DFT results

KNaCl2 (R-3m) by GW (G0W0 from PBE) => calculated direct band gap 7.753 eV